Within r2SCAN, monoclinic NaInTe2 (C2, #5) is found to have a density ρ of 4.913 g/cm³, a mean NN distance of 2.903 angstrom, a unit-cell edge length a of 7.099 angstrom, a cell parameter along the b axis of 5.121 angstrom, a c-axis lattice parameter of 7.478 angstrom and a β (conventional cell) of 102.2 degrees. GaAlNAs (P3m1) (at 6 GPa) was studied in LDA+SOC, where its DOS near EF (about ±0.2 eV) equals 0.141 states/eV per atom. monoclinic SrCu3S3O (Pm, #6) was studied in r2SCAN, where its ΔEf equals -0.77 eV per atom. Within DSH, CaSc2HfO6 (R-3) is found to have a computed smallest valence-to-conduction band gap at the same k-point of 8.142 eV. Within PBEsol+DMFT, trigonal Pd2RhAl3 (P-3m1, #164) is found to have a maximum dynamically screened moment of a d shell in the paramagnetic state of 0.064 μB, a max. instantaneous d moment of 1.089 μB and a quasiparticle mass enhancement of 1.037. ZnSnSe3 (R-3) was studied in TASK, where its direction-averaged hole mass mh (harmonic mean) equals 0.446 m_0. orthorhombic SrScPO (Pmc21, #26) was studied in SG4, where its volume equals 23.1 A^3/atom. Within PBEsol, rhombohedral InGeSb (R-3m, #166) (remark: metallic, and in good metals electrons carry most of the heat; the lattice part leaves out scattering by electrons, so may be too high) is found to have a min. optical phonon freq. at Γ (imag. as negative) of 29.29 cm-1, a 300 K lattice thermal conductivity (LTC) transverse to the c axis of 5.155 W/(m·K) and an average lattice thermal conductivity of the isotopically pure crystal at 300 K of 5.053 W/(m·K). orthorhombic Sr2IrGe (Amm2, #38) was studied in PBEsol, where its DOS near EF (about ±0.2 eV) equals 0.591 states/eV per atom, its average Fermi velocity equals 3.656 10⁵ m/s, its isotropic shear modulus μ (Hill approximation) equals 20.12 GPa, its VRH Young's modulus equals 52.61 GPa, its directionally averaged bare plasma frequency equals 3.259 eV and its ρ × λ (directional average) equals 22.35 10⁻¹⁶ Ω m². Within mBEEF, tetragonal GaP (I4mm, #107) is found to have a DOS near EF (about ±0.2 eV) of 0.345 states/eV per atom and an average Fermi velocity of 8.399 10⁵ m/s. tetragonal Ni6Ga4AlSn (I4/mmm, #139) was studied in MACE-MPA-0 (machine-learned potential), where its ΔEf equals -0.34 eV per atom. Within PET-OMAD-S (machine-learned potential), MoPt3 (P4/mmm) (remark: without LO-TO splitting) is found to have an ω_max(Γ) of 235 cm-1. Within PBEsol, hexagonal BiOF (P63mc, #186) (remark: doubtful: two programs disagree under PBEsol) is found to have a static k value of 72.0. Within PBEsol, trigonal MnTaGaC (P-3m1, #164) is found to have a volume of 12.5 A^3/atom. Within PBEsol, rhombohedral Zn2Mg2SeTe3 (R3m, #160) is found to have a computed smallest valence-to-conduction band gap at the same k-point of 1.474 eV. tetragonal Ti2InAl (I-4m2, #119) was studied in rev-vdW-DF2, where its DOS near EF (about ±0.2 eV) equals 0.549 states/eV per atom and its average Fermi velocity equals 2.486 10⁵ m/s.